RuAl(110) on a MgAl2O4(001) (spinel type) substrate by r2SCAN+rVV10 (remark: this method failed a lab check: a work of adhesion's change between two substrates) => ideal work of separation 0.880 J m⁻², work of adhesion Wad (at most 2γ_metal) 0.883 J m⁻², contact angle (CA) 132 degrees
Ag(100) (Fm-3m) on a MoP(10-10) (P-6m2) substrate by r2SCAN+rVV10 => ideal work of separation 1.85 J m⁻², minimum atom–atom distance between film and substrate 2.40 angstrom, contact potential -1.05 eV
La2O2S(0001) (P-3m1) on a LaOF(101) (P4/nmm) substrate by r2SCAN+rVV10 => ideal work of separation 1.79 J m⁻², minimum atom–atom distance between film and substrate 2.32 angstrom, interface dipole -0.287 eV
F-43m ZnS(110) on I-4 ZnAl2Se4(100) by r2SCAN+rVV10 => ideal work of separation 0.220 J m⁻², minimum atom–atom distance between film and substrate 2.39 angstrom, interface dipole -0.589 eV
RbCaF3(110) (Pm-3m) on a SnF3(110) (Fm-3m) substrate, coincidence cell 2 by r2SCAN+rVV10 => ideal work of separation 0.828 J m⁻², minimum atom–atom distance between film and substrate 2.04 angstrom, interface dipole -0.706 eV
BaSe(100) (Fm-3m) on a PbTe(100) (Fm-3m) substrate, coincidence cell 2 by r2SCAN+rVV10 => ideal work of separation 0.411 J m⁻², minimum atom–atom distance between film and substrate 3.00 angstrom, interface dipole -0.754 eV
CuAl2(110) (I4/mcm) on a TiO2(100) (P42/mnm) substrate by r2SCAN+rVV10 (remark: this method failed a lab check: work of separation) => ideal work of separation 1.36 J m⁻²
MgF2(110) (P42/mnm) on a BaZnF4(010) (Cmc21) substrate by r2SCAN+rVV10 => ideal work of separation 0.646 J m⁻², minimum atom–atom distance between film and substrate 2.05 angstrom, interface dipole 2.37 eV